Computed values

When CsCl-type CoSi [Pm-3m] (on the lattice of CoAl) is calculated with PBEsol, the net spin moment is 0.30 μB/atom.

When Ru2CaSrO6 [Imm2] is calculated with SevenNet-l3i5 (machine-learned potential), the volume is 12.2 Å³ per atom.

We ran SevenNet-0+D3(BJ) (machine-learned potential) on BiSbS2I2 [Pmn21] (+1.5% uniaxial strain along [100], other dimensions held) and found that its lowest optical phonon frequency at Γ (imaginary shown as negative) is 24.65 cm-1.

Experiment gives unstrained SiO2 (α-quartz, P3121) a band gap of 8.9 eV. When alpha-cristobalite SiO2 [P41212] (-1.2% uniaxial strain along [100]) is calculated with r2SCAN, the computed E_gap is 6.37 eV.

When Co5IrMoTa [Amm2] (+2% biaxial strain in the (001) plane) is calculated with PBE, the D(E) averaged from about 0.2 eV below to about 0.2 eV above E_F is 0.808 states/eV per atom, the spin polarization ratio near the Fermi energy is 3.09 %, the highest spin moment of any atom is 0.778 μB, the E_strain is 13.79 meV atom⁻¹ and the average in-plane stress (σ_xx + σ_yy)/2 (tensile > 0) is 8.949 GPa.

Experiment gives unstrained ZnS (cubic, F-43m) a band gap of 3.67 eV (298 K). When 10H-ZnS (+1.6% biaxial strain in the (0001) plane, other dimensions held) is calculated with PBE, the computed E_gap is 1.86 eV.

When AlGaYN3 [Imm2] (on the lattice of ScGaAlN3) is calculated with PBE, the average nearest-neighbour interatomic distance is 2.037 Å and the average of the 6 shortest interatomic distances from the Y site is 2.249 Å.

When Ga2InBN4 [P3m1] is calculated with PET-MAD-S 1.6 (machine-learned potential), the volume is 11.0 Å³ per atom.

We ran MACE-MPA-0 (machine-learned potential) on SnCdN2 [R3m] and found that its compression modulus is 122 GPa.

When GeSi2O6 [C2] (+2% biaxial strain in the (001) plane, other dimensions held) is calculated with PET-MAD-S 1.6 (machine-learned potential), the E_strain is 2.893 meV atom⁻¹ and the average in-plane stress (σ_xx + σ_yy)/2 (tensile > 0) is 1.732 GPa.

When CsCl-type InPd is calculated with SevenNet-l3i5 (machine-learned potential), the volume is 18.1 Å³ per atom.

When InAl3Se6 [Cm] is calculated with r2SCAN (remark: doubtful), the m_h* (harmonic average over directions) is 0.916 m_e.